formula; space group; functional; result
Y₄Co₃Cu; Pmm2, #25; r²SCAN; resistivity–mean free path product along the worst axis 50.5 ×10⁻¹⁶ Ω m²
FeCo₂; C2/m, #12; r²SCAN; "resistivity–mean free path product along the worst axis 7.81 ×10⁻¹⁶ Ω m²; spin polarization P of the electric current 62 %"
Sc₃Pd₂Zn₇; R3̄m, #166; r²SCAN; resistivity–mean free path product along the worst axis 12.9 ×10⁻¹⁶ Ω m²
Ti₂V₂Al; C2/m, #12; r²SCAN; resistivity–mean free path product along the worst axis 37.7 ×10⁻¹⁶ Ω m²